Simulation summary

We ran MACE-MPA-0+D3(BJ) (machine-learned potential) on Ga2TeS (P-3m1) (P-3m1-type order, 17% pairs of dissimilar atoms) and found that its formation energy per atom is -0.47 eV per atom.

We ran PET-OMat-S (machine-learned potential) on TiFeSi (P63/mmc) and found that its formation energy per atom is -0.54 eV per atom.

When Cu2CdSnS2Se2 (P1) (P1-type order, 50% pairs of dissimilar atoms) is calculated with PET-MAD-S 1.6 (machine-learned potential), the formation energy per atom is -0.49 eV per atom.

We ran AM05 on SrCr7O12 (Im-3) (remark: doubtful: it includes the strain energy of another functional's geometry) and found that its formation energy per atom is -1.86 eV per atom.

We ran MACE-MPA-0 (machine-learned potential) on YBi2Cu3O6 (C2/m) and found that its formation energy per atom is -1.50 eV per atom.

When Rh3NiAl4 (P4/mmm) is calculated with HSE, the formation energy per atom is -1.19 eV per atom.

We ran HSE on MnCoPd2Pt8 (I4mm) (remark: doubtful: it includes the strain energy of another functional's geometry) and found that its formation energy per atom is -0.26 eV per atom.

We ran r²SCAN on In3GaSn4 (Cmmm) and found that its formation energy per atom is 0.14 eV per atom.

We ran BEEF-vdW on WTi5Al2 (P-4m2) (remark: doubtful: it includes the strain energy of another functional's geometry) and found that its formation energy per atom is -0.18 eV per atom.

We ran LAK on Hf2Fe2Ir2TlGa (P-4m2) (remark: doubtful: it includes the strain energy of another functional's geometry) and found that its formation energy per atom is -0.14 eV per atom.

When Nb5In2Sn (I4/mmm) is calculated with r²SCAN, the formation energy per atom is -0.09 eV per atom.

When Sn2Ge2Pb3 (R3m) is calculated with GGA-PBEsol, the formation energy per atom is 0.21 eV per atom.

We ran MS-B86bl on Al2IrCrO8 (Cmmm) (remark: doubtful: it includes the strain energy of another functional's geometry) and found that its formation energy per atom is -1.76 eV per atom.

We ran HSE on In2ZrC (P63/mmc) and found that its formation energy per atom is 0.74 eV per atom.

We ran SOGGA on Hf5AgIn4 (P4/mmm) and found that its formation energy per atom is -0.21 eV per atom.

When SmAg2Ge2 (I4/mmm) is calculated with PET-OMat-S (machine-learned potential), the formation energy per atom is -0.42 eV per atom.

When BaY2FeO6 (R-3) is calculated with r²SCAN, the formation energy per atom is -2.80 eV per atom.

We ran LDA on C16H10CdN4O2 (P-1) (remark: doubtful: it includes the strain energy of another functional's geometry) and found that its formation energy per atom is -0.11 eV per atom.

When Cs4Au2SbP (Amm2) is calculated with GGA-PBEsol, the formation energy per atom is -0.49 eV per atom.

When In5GaTe8 (I-4) is calculated with OFR2 (remark: doubtful: it includes the strain energy of another functional's geometry), the formation energy per atom is -0.30 eV per atom.

We ran PET-OMat-S (machine-learned potential) on Zn2Ge2PAs3 (P1) (P1 ordering) and found that its formation energy per atom is -0.14 eV per atom.

We ran SevenNet-0 (machine-learned potential) on BaIrGa2 (P63/mmc) and found that its formation energy per atom is -0.54 eV per atom.

When FeCoPBr (Pmm2) is calculated with LDA (remark: doubtful: it includes the strain energy of another functional's geometry), the formation energy per atom is -0.21 eV per atom.

When CdHgBe2S4 (I-42m) is calculated with GGA-PBEsol, the formation energy per atom is -0.69 eV per atom.

When Sr2MoRhO6 (R-3) is calculated with RPA@r2SCAN, the formation energy per atom is -2.27 eV per atom.

When Sc2CoGa (P4/mmm) is calculated with LDA, the formation energy per atom is -0.56 eV per atom.

When CsLaTa2O6 (Fm-3m) is calculated with optB88-vdW, the formation energy per atom is -3.13 eV per atom.

We ran GGA-PBEsol on Ba3ScAlO6 (Cmmm) and found that its formation energy per atom is -3.05 eV per atom.

We ran GGA-PBEsol on Ag5Cu (P4/mmm) and found that its formation energy per atom is 0.03 eV per atom.

We ran MS-PBEl on NaCrF6 (Fm-3m) (remark: doubtful: it includes the strain energy of another functional's geometry) and found that its formation energy per atom is -2.27 eV per atom.

We ran revTPSS on Sr2Cr2O5 (Pmmm) (spins ferromagnetic) (remark: doubtful: it includes the strain energy of another functional's geometry) and found that its formation energy per atom is -2.31 eV per atom.

We ran SG4 on Ta9Ir (C2/m) and found that its formation energy per atom is -0.17 eV per atom.